Crystal & System & Method & Remark & Nuclear quadrupole coupling constant C_Q of ¹⁷O [MHz] & EFG asymmetry parameter η \\
\hline
InGaZnO$_4$ (amorphous, low density, 5.24 g/cm³) & O atom (neighbours Ga at 1.83 Å (which has 4 O), Zn at 1.90 Å (3 O), In at 2.08 Å (6 O); 2.93 Å from the defect) at an O vacancy (charge 0; the missing O was bonded to 2 Ga and 2 Zn; nearest metals Ga at 1.5 Å, Ga at 1.6 Å, Zn at 2.5 Å, Zn at 3.3 Å and Zn at 3.6 Å) & LAK on r2SCAN geometries & such values missed their lab check; a learned potential made the glass & 3.72 & 0.55 \\